Calculated properties

Y2RuRhGa2 [Pmn2_1, no. 31] was studied in PBE, where its shear modulus of elasticity equals 33.6 GPa and its elastic modulus (E) equals 91 GPa. TlYTe2 [R-3m, no. 166] was studied in r²SCAN+rVV10, where its shear modulus of elasticity equals 22 GPa and its elastic modulus (E) equals 55 GPa. Within PBE, CsCl-type RhZn is found to have a shear modulus of elasticity of 74 GPa and an elastic modulus (E) of 194 GPa. Within r²SCAN+rVV10, RbK3Pt2C4 [P21/m] is found to have a shear modulus of elasticity of 20 GPa and an elastic modulus (E) of 52 GPa. Within r²SCAN+U, Al7CrO10(OH)4 [P2_1, no. 4] is found to have a shear modulus of elasticity of 150 GPa and an elastic modulus (E) of 363 GPa. OsPt4InSi [P4/mmm, no. 123] was studied in r²SCAN, where its shear modulus of elasticity equals 93 GPa and its elastic modulus (E) equals 247 GPa. Within r²SCAN, Ti3ZnGa2Al4 [Cmmm, no. 65] is found to have a shear modulus of elasticity of 82 GPa and an elastic modulus (E) of 199 GPa. Within r²SCAN+rVV10, BaAg2Te2 [Pnma, no. 62] is found to have a shear modulus of elasticity of 13 GPa and an elastic modulus (E) of 35 GPa.